Calculated properties

Formula  Symmetry  System  Functional  Minimum directional hole effective mass (G₀W₀) [m0]  one-shot GW effective mass of holes in the heaviest direction [m0]  Assured valence-band density of states effective mass in the G0W0 approximation [m0]  p-type Fermi surface complexity factor N<sub>v</sub>*K* from G0W0  Assured N<sub>v</sub>*K* for holes from single-shot GW
orthorhombic NbSbO<sub>4</sub>  Pna2<sub>1</sub>  start: r²SCAN, carriers: holes  G₀W₀@r²SCAN  1.54  5.91  5.01  2.6  2.6